Calculated properties

compound, space group, system, functional, result
AlIn4As3Sb2, No. 160, +1.5% biaxial strain parallel to (0001), HSE06, electronic density of states near the Fermi level (within about 0.2 eV) 0.022 states/eV per atom; energy relative to the unstrained structure 4.510 meV atom⁻¹; mean biaxial stress (tension positive) 1.580 GPa
Ta2W2Ir, I4/mmm, -, MS-B86bl, electronic density of states near the Fermi level (within about 0.2 eV) 0.737 states/eV per atom
Au6As2O6SeS, R3, -, rMS-RPBEl, harmonic average of the effective mass of holes over crystal directions 1.377 m_0
SnYCsCl6, No. 149, -2.25% biaxial strain parallel to (0001), rVV10, computed Eg 3.84 eV